Calculated properties

Compound & Space group & Case & Method & Remark & Result \\
\hline
Ba2CoReO6 & #225 & - & WC & not the ground state & maximum local spin moment 2.186 μB \\
wurtz-stannite MgCu$_{2}$SiS$_{4}$ & - & Re-on-Cu substitution, site fraction 1/8 & optB86b-vdW & doubtful: differences from other cells or methods may come from unequal k-meshes, smearings or other settings & maximum local spin moment 1.111 μB \\
Ta$_{2}$CrPd$_{9}$ & P4/mmm & neutral B interstitial, 24 atoms/cell & DFT (PBEsol) & doubtful: the result may have an error that comes from the set-up or the analysis & maximum local spin moment 2.904 μB \\
Sr$_{2}$MnS$_{2}$F$_{2}$ & P$\bar{4}$m2 & - & DFT (PBEsol) & - & maximum local spin moment 3.811 μB \\
SrLaCoH6 & F-43m & - & r2SCAN+SOC & doubtful & maximum local spin moment 1.371 μB \\
Fr$_{3}$IrF$_{6}$ & Fm$\bar{3}$m & neutral F vacancy, 30 atoms/cell & r2SCAN+D3(BJ) & doubtful: differences from other cells or methods may come from unequal k-meshes, smearings or other settings & maximum local spin moment 0.482 μB \\
zinc-blende beryllium selenide & F$\bar{4}$3m & Au-on-Be substitution, site fraction 1/27 & r2SCAN meta-GGA & - & maximum local spin moment 0.202 μB \\
(001)-oriented α-PbCl2-type manganous fluoride surface & - & d$_{slab}$ = 6.9 Å & HSE06 hybrid DFT & not the ground state & maximum local spin moment 4.423 μB \\
Ga2MnWO8 & Cmmm & Hg substituting for Ga, 1 in 8 & r2SCAN meta-GGA & - & maximum local spin moment 2.585 μB \\
rhombohedral La2FeSnO6(11-20) & R-3 & 5.8 Å slab & DFT (PBEsol) & not the ground state & maximum local spin moment 3.301 μB \\
lanthanum pyrosilicate & P1 & F-on-O substitution (site 11 of 14), site fraction 1/28 & r2SCAN meta-GGA & doubtful & maximum local spin moment 0.050 μB \\
LiFeN & Pmn21 & (100) surface, 4.3 Å film & DFT-LDA & doubtful & maximum local spin moment 2.120 μB \\
gadolinium disulfide & P2$_{1}$/c & - & DFT (PBEsol) & - & maximum local spin moment 6.924 μB \\
Zr$_{2}$VSe$_{6}$ & C2/m & - & HSE03 & - & maximum local spin moment 1.736 μB \\
MoTlOI$_{4}$ & C2 & - & HISS & not the ground state & maximum local spin moment 0.532 μB \\
Cs$_{3}$CrF$_{6}$ & Fm$\bar{3}$m & - & r2SCAN meta-GGA & - & maximum local spin moment 2.552 μB \\
BaMnPtO6 & P312 & - & r2SCAN+rVV10 & - & maximum local spin moment 2.377 μB \\
(100)-oriented SrNi$_{2}$ZnF$_{8}$ surface & Cmmm & d$_{slab}$ = 10.2 Å & HSE06 hybrid DFT & - & maximum local spin moment 1.805 μB \\
Ruddlesden–Popper Ca$_{3}$Mn$_{2}$O$_{7}$ & Cmc2$_{1}$ & - & DFT-LDA & not the ground state & maximum local spin moment 2.559 μB \\
MnC2O6 & #148 & - & HSE06 hybrid DFT & - & maximum local spin moment 2.818 μB \\
Co$_{4}$B$_{6}$O$_{13}$ & I$\bar{4}$3m & - & DFT-LDA & not the ground state & maximum local spin moment 2.457 μB \\
Mn$_{2}$CoAl & F$\bar{4}$3m & - & PBEsol+U & doubtful: the moment doesn't fit the electron count, so bands are partly filled on this k-mesh & maximum local spin moment 4.134 μB \\
NpOSe & P4/nmm & - & r2SCAN meta-GGA & - & maximum local spin moment 2.786 μB \\
(10$\bar{1}$0)-oriented Rb$_{2}$LiCrBr$_{6}$ surface & P$\bar{3}$m1 & d$_{slab}$ = 6.3 Å & PBEsol+SOC & - & maximum local spin moment 2.917 μB; maximum absolute m$_{orb}$ over all atomic sites 0.021 μB \\
(010)-oriented PbCuF$_{4}$ surface & C2/m & d$_{slab}$ = 11.5 Å & BEEF-vdW & - & maximum local spin moment 0.693 μB \\
ScRhZn4 & F-43m & neutral Rh vacancy, 24-atom cell & DFT (PBEsol) & - & maximum local spin moment 0.082 μB \\
chromium(III) oxide chloride & Pmmn & - & r2SCAN+rVV10 & - & maximum local spin moment 2.910 μB \\
SrMnZrN$_{3}$ & - & (110) slab, approximately 9 Å thick, indexed in the ordered unit cell, with Ca on the outermost Sr sites & DFT (PBEsol) & - & maximum local spin moment 1.397 μB \\
(001)-oriented TiMnO$_{4}$ surface & P2/c & d$_{slab}$ = 7.3 Å & r2SCAN+rVV10 & not the ground state & maximum local spin moment 2.581 μB \\
(100)-oriented CdVO$_{3}$ surface & Pnma & d$_{slab}$ = 21.4 Å & r2SCAN meta-GGA & - & maximum local spin moment 0.787 μB \\
PrAlO3 & R-3c & (11-20) surface, 5.3 Å film & r2SCAN meta-GGA & - & maximum local spin moment 1.846 μB \\
hafnium zirconate & I4$_{1}$md & Ta-on-Hf substitution, site fraction 1/4 & HSE06 hybrid DFT & doubtful & maximum local spin moment 0.485 μB \\